* gas-phase dissociative electron attachment e⁻ + Te(tBu)Cl → TeCl⁻ + tBu: r2SCAN-D4//ωB97X-D3(BJ) (remark: not checked against measurements) 0 K thermochemical threshold energy -0.42 eV
* Si3H8* → SiH3SiH2* + SiH3* on tetragonal MoSi2(112) (Si-terminated) with 6.5 Br/nm² preadsorbed, simulation cell of 1.24 nm² in the surface plane: rev-vdW-DF2 (remark: this method missed its lab check on clean surfaces' barriers; the surface itself rearranges; the layer rearranges into a higher form than its reference, and a lower one may exist; the layer has a lower arrangement that the search missed; the barrier may be too high, as the path starts above the reactants' lowest state) reverse activation barrier from the separately adsorbed products 1.68 eV
* a-In–Ga–Zn–O with cation ratio In:Ga:Zn = 2:1:3, In atom (neighbours O at 2.07, 2.14, 2.17 and 2.23 Å; H at 1.97 Å; nearest metal Zn at 3.22 Å; 1.97 Å from the defect) at an O vacancy holding one H (charge +1; as H on metal; the missing O was bonded to 2 In and 1 Ga; nearest metals In at 2.1 Å, In at 2.3 Å, Ga at 2.7 Å, Zn at 3.0 Å and Ga at 3.2 Å): r2SCAN ΔSCF (remark: not checked against measurements; a learned potential made the glass; includes a lasting rearrangement of the glass; without the cell's charged background, about 0.2 eV higher per unit of positive charge) In 3d XPS binding energy shift vs. the mean over In atoms in the defect-free film 0.55 eV
* splitting of surface-bound SiCl2I into surface-bound SiClI and one chlorine adatom on the nickel/silicon-terminated (010) face of NiSi (b the shortest axis, c the longest): harmonic transition-state theory on r2SCAN+rVV10//rev-vdW-DF2 (remark: the same calculation in rev-vdW-DF2 missed its lab check on barriers) decadic logarithm of the forward rate coefficient in s⁻¹ at 200 °C 10.4, decadic logarithm of the forward rate coefficient in s⁻¹ at 300 °C 10.9, decadic logarithm of the forward rate coefficient in s⁻¹ at 400 °C 11.2, log10 of the site-normalized backward rate constant in s⁻¹ at unit coverages, 300 °C 2.3